formula  case  method  remark  segregation energy from the same sort of site in bulk TiSi2 (negative if bound) (most stable site) [eV]
Al substituting for Ti at the (113) twin boundary in C54 TiSi₂  areal solute density 1.4 atoms/nm², lattice parameters ordered a < b < c  DFT-PBEsol  not checked against measurements  -1.33